Computed values

rutile tin(IV) oxide, tin-site vacancy (V_{Sn}), charge -2, spin 1, about Ci symmetry, nucleus: Sn with 6 O at 2.02 to 2.08 Å, 2.07 Å from the atom with the most spin, mean of 2 alike
functional: HSE06
remark: this charge is never the stable one; the isotropic part lacks core polarization
isotropic ¹¹⁹Sn hyperfine coupling constant A_iso: 117 MHz
axial component b of the tin-119 hyperfine tensor (A∥ = A_iso + 2b): 2.74 MHz